Calculated properties

| compound | space group | case | functional | result |
|---|---|---|---|---|
| TiNbMo2 | Imm2 | (010) surface, 8.8 Å film | LDA | electronic density of states near the Fermi level (within about 0.2 eV) 1.100 states/eV per atom |
| hafnium trisulfide | - | 2D slab | rev-vdW-DF2 | electron affinity χ 5.03 eV |
| ordered Hf0.8Zr0.2S2 | C2/m | 2D slab, 1 layer | LDA | electron affinity χ 5.42 eV |
| AlBAs2 | R3m | (11-20) surface, 9.3 Å film | HSE06 | calculated band gap 1.12 eV |